At the PBEsol level, N1 Ru2 in No. 166 shows a density of 11.10 g/cm³, a mean distance to the nearest neighbour of 2.113 Å, a lattice constant a of 2.720 Å, a lattice constant c of 15.14 Å and a mean distance from the Ru site to its 3 nearest neighbours of 2.113 Å.

At the LDA level, Mg3Zn5O8 in Pm (+2% uniaxial strain along [001]) shows a lattice constant a of 7.496 Å, a lattice constant b of 3.203 Å, a lattice constant c of 7.706 Å, a density of 4.756 g/cm³, a mean distance to the nearest neighbour of 1.951 Å and a shortest distance from O to its first shell of neighbours of 1.941 Å.